{"formula": "B-doped rocksalt GaN with 2.08% of the cation sites substituted", "case": "stress-free, one quasi-random Ga47BN48 cell", "xc": "DFT-r2SCAN", "remark": "not checked against measurements", "a lattice parameter [Å]": 4.223}